Relaxed structures from a DFT study of the reaction SiH2Cl2 → SiH2Cl* + Cl* (dissociative adsorption) on bare Re(0001)

They can include metastable forms and reference structures, such as a clean host or a free molecule. Learned potentials proposed many of the starting structures, and made any amorphous part.

A slab (Cl2H2Re64Si), relaxed in r2SCAN+rVV10 with the first 32 atoms held:
69
Lattice="11.006 0 0 -5.503 9.5315 0 0 0 25" pbc="T T F"
Re 0 1.589 6
Re 2.752 1.589 6
Re 5.503 1.589 6
Re 8.255 1.589 6
Re -1.376 3.971 6
Re 1.376 3.971 6
Re 4.127 3.971 6
Re 6.879 3.971 6
Re -2.752 6.354 6
Re 0 6.354 6
Re 2.752 6.354 6
Re 5.503 6.354 6
Re -4.127 8.737 6
Re -1.376 8.737 6
Re 1.376 8.737 6
Re 4.127 8.737 6
Re 1.376 0.794 8.226
Re 4.127 0.794 8.226
Re 6.879 0.794 8.226
Re 9.63 0.794 8.226
Re 0 3.177 8.226
Re 2.752 3.177 8.226
Re 5.503 3.177 8.226
Re 8.255 3.177 8.226
Re -1.376 5.56 8.226
Re 1.376 5.56 8.226
Re 4.127 5.56 8.226
Re 6.879 5.56 8.226
Re -2.752 7.943 8.226
Re 0 7.943 8.226
Re 2.752 7.943 8.226
Re 5.503 7.943 8.226
Re 0 1.586 10.513
Re 2.75 1.582 10.522
Re 8.257 1.591 10.517
Re -1.373 3.973 10.515
Re 1.369 3.97 10.515
Re 4.128 3.97 10.516
Re 6.882 3.972 10.518
Re -0.004 6.35 10.515
Re -2.754 6.356 10.513
Re 2.748 6.352 10.51
Re 5.5 6.357 10.525
Re -4.13 8.735 10.524
Re -1.382 8.739 10.522
Re 1.375 8.738 10.516
Re 4.128 8.733 10.525
Re 5.503 1.589 10.575
Re 1.36 0.793 12.603
Re 9.645 0.794 12.6
Re -0.007 3.175 12.612
Re 2.73 3.182 12.582
Re 8.267 3.184 12.594
Re -1.381 5.554 12.612
Re 1.371 5.557 12.612
Re 4.12 5.578 12.599
Re 6.886 5.573 12.6
Re -2.76 7.93 12.603
Re -0.007 7.921 12.582
Re 2.763 7.927 12.599
Re 5.502 7.942 12.61
Re 6.92 0.745 12.689
Re 4.093 0.774 12.658
Re 5.482 3.238 12.689
H 6.923 0.399 14.427
H 5.182 3.41 14.427
Si 6.013 1.883 14.633
Cl 4.24 0.857 15.317
Cl 6.977 2.44 16.36

A slab (Cl2H2Re64Si), relaxed in r2SCAN+rVV10 with the first 32 atoms held:
69
Lattice="11.006 0 0 -5.503 9.5315 0 0 0 25" pbc="T T F"
Re 0 1.589 6
Re 2.752 1.589 6
Re 5.503 1.589 6
Re 8.254 1.589 6
Re -1.376 3.971 6
Re 1.376 3.971 6
Re 4.127 3.971 6
Re 6.879 3.971 6
Re -2.752 6.354 6
Re 0 6.354 6
Re 2.752 6.354 6
Re 5.503 6.354 6
Re -4.127 8.737 6
Re -1.376 8.737 6
Re 1.376 8.737 6
Re 4.127 8.737 6
Re 1.376 0.794 8.226
Re 4.127 0.794 8.226
Re 6.879 0.794 8.226
Re 9.63 0.794 8.226
Re 0 3.177 8.226
Re 2.752 3.177 8.226
Re 5.503 3.177 8.226
Re 8.254 3.177 8.226
Re -1.376 5.56 8.226
Re 1.376 5.56 8.226
Re 4.127 5.56 8.226
Re 6.879 5.56 8.226
Re -2.752 7.943 8.226
Re 0 7.943 8.226
Re 2.752 7.943 8.226
Re 5.503 7.943 8.226
Re -0.002 1.582 10.523
Re 5.505 1.591 10.517
Re 8.255 1.586 10.513
Re -1.382 3.969 10.515
Re 1.376 3.971 10.516
Re 4.131 3.972 10.518
Re 6.882 3.973 10.515
Re -2.756 6.349 10.515
Re -0.003 6.352 10.509
Re 2.748 6.356 10.526
Re 5.501 6.355 10.513
Re -4.134 8.739 10.521
Re -1.376 8.738 10.516
Re 1.377 8.734 10.525
Re 4.124 8.736 10.525
Re 2.751 1.588 10.575
Re 6.893 0.794 12.601
Re 9.615 0.793 12.604
Re -0.022 3.182 12.584
Re 5.516 3.184 12.594
Re 8.247 3.175 12.612
Re -1.381 5.557 12.611
Re 1.368 5.578 12.6
Re 4.134 5.572 12.601
Re 6.873 5.554 12.611
Re -2.758 7.921 12.581
Re 0.012 7.926 12.599
Re 2.75 7.942 12.611
Re 5.495 7.93 12.603
Re 4.168 0.744 12.689
Re 1.341 0.774 12.658
Re 2.73 3.237 12.688
H 4.17 0.398 14.427
H 2.434 3.408 14.428
Si 3.262 1.882 14.633
Cl 1.488 0.857 15.316
Cl 4.224 2.435 16.363

A slab (Cl2H2Re64Si), relaxed in r2SCAN+rVV10 with the first 32 atoms held:
69
Lattice="11.006 0 0 -5.503 9.5315 0 0 0 25" pbc="T T F"
Re 0 1.589 6
Re 2.752 1.589 6
Re 5.503 1.589 6
Re 8.255 1.589 6
Re -1.376 3.971 6
Re 1.376 3.971 6
Re 4.127 3.971 6
Re 6.879 3.971 6
Re -2.752 6.354 6
Re 0 6.354 6
Re 2.752 6.354 6
Re 5.503 6.354 6
Re -4.127 8.737 6
Re -1.376 8.737 6
Re 1.376 8.737 6
Re 4.127 8.737 6
Re 1.376 0.794 8.226
Re 4.127 0.794 8.226
Re 6.879 0.794 8.226
Re 9.63 0.794 8.226
Re 0 3.177 8.226
Re 2.752 3.177 8.226
Re 5.503 3.177 8.226
Re 8.255 3.177 8.226
Re -1.376 5.56 8.226
Re 1.376 5.56 8.226
Re 4.127 5.56 8.226
Re 6.879 5.56 8.226
Re -2.752 7.943 8.226
Re 0 7.943 8.226
Re 2.752 7.943 8.226
Re 5.503 7.943 8.226
Re -0.004 1.585 10.529
Re 2.751 1.592 10.506
Re 5.503 1.592 10.506
Re 8.258 1.585 10.529
Re -1.376 3.973 10.508
Re 1.372 3.969 10.502
Re 6.882 3.969 10.503
Re -2.749 6.357 10.522
Re -0.002 6.357 10.522
Re 2.743 6.355 10.506
Re 5.512 6.355 10.506
Re -4.121 8.734 10.51
Re 1.369 8.734 10.51
Re 4.127 8.736 10.517
Re 4.127 3.975 10.592
Re -1.376 8.727 10.561
Re 1.344 0.793 12.593
Re 4.127 0.81 12.584
Re 6.91 0.793 12.592
Re 9.63 0.777 12.625
Re -0.009 3.182 12.602
Re 8.264 3.182 12.602
Re -1.376 5.527 12.605
Re 1.375 5.568 12.586
Re 6.879 5.568 12.586
Re 2.744 7.942 12.595
Re 5.51 7.942 12.595
Re 2.706 3.139 12.681
Re 5.548 3.139 12.681
Re 4.127 5.659 12.677
Re -2.808 7.912 12.665
Re 0.057 7.912 12.666
H 2.798 2.993 14.479
H 5.455 2.995 14.479
Si 4.127 4.055 14.492
Cl -1.376 8.748 14.544
Cl 4.125 4.331 16.521

A slab (Cl2H2Re64Si), relaxed in r2SCAN+rVV10 with the first 32 atoms held:
69
Lattice="11.006 0 0 -5.503 9.5315 0 0 0 25" pbc="T T F"
Re 0 1.589 6
Re 2.752 1.589 6
Re 5.503 1.589 6
Re 8.255 1.589 6
Re -1.376 3.971 6
Re 1.376 3.971 6
Re 4.127 3.971 6
Re 6.879 3.971 6
Re -2.752 6.354 6
Re 0 6.354 6
Re 2.752 6.354 6
Re 5.503 6.354 6
Re -4.127 8.737 6
Re -1.376 8.737 6
Re 1.376 8.737 6
Re 4.127 8.737 6
Re 1.376 0.794 8.226
Re 4.127 0.794 8.226
Re 6.879 0.794 8.226
Re 9.63 0.794 8.226
Re 0 3.177 8.226
Re 2.752 3.177 8.226
Re 5.503 3.177 8.226
Re 8.255 3.177 8.226
Re -1.376 5.56 8.226
Re 1.376 5.56 8.226
Re 4.127 5.56 8.226
Re 6.879 5.56 8.226
Re -2.752 7.943 8.226
Re 0 7.943 8.226
Re 2.752 7.943 8.226
Re 5.503 7.943 8.226
Re 5.498 1.593 10.547
Re 8.258 1.583 10.513
Re -1.373 3.97 10.514
Re 1.375 3.971 10.518
Re 4.132 3.97 10.548
Re 6.885 3.979 10.511
Re -2.755 6.353 10.505
Re -0.002 6.355 10.509
Re 2.751 6.359 10.512
Re 5.499 6.36 10.515
Re -4.133 8.735 10.513
Re -1.369 8.741 10.514
Re 1.379 8.729 10.513
Re 4.128 8.741 10.525
Re -0.013 1.589 10.561
Re 2.757 1.593 10.558
Re 1.377 0.758 12.611
Re 6.895 0.796 12.58
Re -0.007 3.223 12.643
Re 8.231 3.194 12.596
Re -1.374 5.559 12.598
Re 1.373 5.575 12.597
Re 4.12 5.575 12.599
Re 6.884 5.562 12.613
Re -2.758 7.934 12.582
Re 0.013 7.934 12.606
Re 2.754 7.945 12.592
Re 5.505 7.913 12.6
Re 4.11 0.743 12.699
Re 9.574 0.766 12.661
Re 2.721 3.207 12.681
Re 5.546 3.194 12.674
H 3.936 0.693 14.485
Si 4.165 2.401 14.505
H 2.611 3.1 14.475
Cl -0.04 1.566 14.553
Cl 4.379 2.519 16.537

A slab (Cl2H2Re64Si), relaxed in r2SCAN+rVV10 with the first 32 atoms held:
69
Lattice="11.006 0 0 -5.503 9.5315 0 0 0 25" pbc="T T F"
Re 0 1.589 6
Re 2.752 1.589 6
Re 5.503 1.589 6
Re 8.255 1.589 6
Re -1.376 3.971 6
Re 1.376 3.971 6
Re 4.127 3.971 6
Re 6.879 3.971 6
Re -2.752 6.354 6
Re 0 6.354 6
Re 2.752 6.354 6
Re 5.503 6.354 6
Re -4.127 8.737 6
Re -1.376 8.737 6
Re 1.376 8.737 6
Re 4.127 8.737 6
Re 1.376 0.794 8.226
Re 4.127 0.794 8.226
Re 6.879 0.794 8.226
Re 9.63 0.794 8.226
Re 0 3.177 8.226
Re 2.752 3.177 8.226
Re 5.503 3.177 8.226
Re 8.255 3.177 8.226
Re -1.376 5.56 8.226
Re 1.376 5.56 8.226
Re 4.127 5.56 8.226
Re 6.879 5.56 8.226
Re -2.752 7.943 8.226
Re 0 7.943 8.226
Re 2.752 7.943 8.226
Re 5.503 7.943 8.226
Re -0.007 1.587 10.518
Re 8.261 1.587 10.518
Re -1.376 3.974 10.504
Re 1.378 3.964 10.508
Re 6.876 3.964 10.508
Re -2.753 6.359 10.513
Re 0.001 6.359 10.513
Re 2.751 6.361 10.51
Re 5.503 6.361 10.51
Re -4.133 8.737 10.509
Re 1.381 8.737 10.509
Re 4.127 8.74 10.515
Re 2.761 1.585 10.551
Re 5.494 1.585 10.551
Re 4.127 3.962 10.558
Re -1.376 8.729 10.564
Re 1.346 0.792 12.588
Re 6.909 0.792 12.588
Re 9.63 0.78 12.608
Re -0.008 3.171 12.602
Re 8.263 3.171 12.602
Re -1.376 5.528 12.594
Re 1.365 5.571 12.581
Re 4.127 5.607 12.586
Re 6.89 5.571 12.581
Re 2.745 7.947 12.596
Re 5.509 7.947 12.595
Re 4.127 0.792 12.726
Re 2.702 3.217 12.686
Re 5.552 3.217 12.686
Re -2.794 7.918 12.65
Re 0.042 7.918 12.65
Si 4.127 2.478 14.501
H 2.724 3.477 14.467
H 5.531 3.476 14.467
Cl -1.376 8.594 14.576
Cl 4.127 2.181 16.522

A slab (Cl2H2Re64Si), relaxed in r2SCAN+rVV10 with the first 32 atoms held:
69
Lattice="11.006 0 0 -5.503 9.5315 0 0 0 25" pbc="T T F"
Re 0 1.589 6
Re 2.752 1.589 6
Re 5.503 1.589 6
Re 8.254 1.589 6
Re -1.376 3.971 6
Re 1.376 3.971 6
Re 4.127 3.971 6
Re 6.879 3.971 6
Re -2.752 6.354 6
Re 0 6.354 6
Re 2.752 6.354 6
Re 5.503 6.354 6
Re -4.127 8.737 6
Re -1.376 8.737 6
Re 1.376 8.737 6
Re 4.127 8.737 6
Re 1.376 0.794 8.226
Re 4.127 0.794 8.226
Re 6.879 0.794 8.226
Re 9.63 0.794 8.226
Re 0 3.177 8.226
Re 2.752 3.177 8.226
Re 5.503 3.177 8.226
Re 8.254 3.177 8.226
Re -1.376 5.56 8.226
Re 1.376 5.56 8.226
Re 4.127 5.56 8.226
Re 6.879 5.56 8.226
Re -2.752 7.943 8.226
Re 0 7.943 8.226
Re 2.752 7.943 8.226
Re 5.503 7.943 8.226
Re 0.004 1.59 10.511
Re 2.746 1.584 10.513
Re 8.263 1.598 10.516
Re -1.375 3.97 10.514
Re 1.37 3.977 10.512
Re 4.134 3.971 10.505
Re 6.881 3.977 10.511
Re -2.75 6.357 10.511
Re 0.003 6.351 10.519
Re 2.743 6.35 10.505
Re 5.502 6.361 10.523
Re -1.383 8.735 10.508
Re 1.372 8.731 10.502
Re 4.126 8.738 10.519
Re 5.507 1.592 10.593
Re -4.131 8.736 10.572
Re 1.363 0.838 12.64
Re 9.615 0.813 12.596
Re 0 3.174 12.604
Re 2.737 3.182 12.569
Re 8.272 3.178 12.609
Re 6.891 5.547 12.588
Re -1.375 5.564 12.6
Re 1.377 5.564 12.622
Re 4.119 5.576 12.583
Re -2.713 7.907 12.64
Re 0.004 7.937 12.591
Re 2.75 7.941 12.591
Re 6.955 0.738 12.682
Re 4.1 0.783 12.667
Re 5.489 3.239 12.694
Re 5.45 7.914 12.656
H 4.019 0.919 14.471
Si 5.585 1.553 14.499
H 5.298 3.236 14.485
Cl -4.146 8.712 14.548
Cl 5.818 1.417 16.528
